Simulation summary

Ga5PAs4 (space group R3m), (11-20) surface, 6.0 Å film | MACE-MPA-0 (machine-learned potential) | γ_surf 0.6 J/m2
zinc-blende BAs (110), film thickness 8.5 Å | r²SCAN | computed energy gap 0.7 eV; vs experiment: BAs (cubic, F-43m): band gap 2.1 eV (single crystal, (110) face, approximate, interior of cleaved surface, p-type, possible tip-induced band bending, scanning tunnelling spectroscopy)
CdZnO2 (space group R3m) | PBEsol | a 3.355 Å | lattice parameter c 16.96 Å | density ρ 6.319 g cm⁻³ | average nearest-neighbor distance ⟨dNN⟩ 2.012 Å | average distance d_avg from Cd to the 4 nearest atoms 2.162 Å
half-Heusler MgCuSn | PBEsol | DOS within ~0.2 eV of EF 0.337 states/eV per atom | average Fermi velocity 10.07 10⁵ m/s
NiTeSe (11-20) (space group P3m1), film thickness 3.7 Å | PBEsol | average nearest-neighbor distance ⟨dNN⟩ 2.342 Å | distance between the top and bottom atomic planes of the slab 2.250 Å | smallest interatomic separation 2.320 Å
GaAl5As4Sb2 (space group P1), Ge substituting for Al (site 3 of 5), 1 in 10 | LDA (remark: doubtful: it includes the strain energy of another functional's geometry) | ΔE_sub 1.5 eV
In2PSb (space group R3m), Se-on-Sb substitution, 1 of 7 replaced | r²SCAN | a 4.406 Å | lattice parameter c 21.58 Å | average nearest-neighbor distance at the 4-coordinate dopant site 2.757 Å | volumetric strain based on volume per atom -0.308 %
GeSe2 (space group P-3m1), neutral O at an interstitial site, simulation box of 27 atoms | r2SCAN+rVV10 | DOS within ~0.4 eV of EF 0.198 states/eV per atom
Mg4SiGe (space group P4/mmm) | PBE | a 4.516 Å | lattice parameter c 6.387 Å | density ρ 2.523 g cm⁻³ | average nearest-neighbor distance ⟨dNN⟩ 2.762 Å | average distance d_avg from Ge to the 8 nearest atoms 2.771 Å
PtPdSi2 (100) (space group Pmn2_1), film thickness 3.5 Å | PBEsol | DOS within ~0.2 eV of EF 0.648 states/eV per atom
Ta2O5 (010) (space group Cmmm), film thickness 19.5 Å | PW91 | computed energy gap 1.0 eV; vs experiment: bulk Ta2O5 (phase not stated): band gap 4.2 eV (300 K)
In3NPAs (space group P3m1), Se-on-P substitution, 1 of 4 replaced | LDA | DOS within ~0.4 eV of EF 0.119 states/eV per atom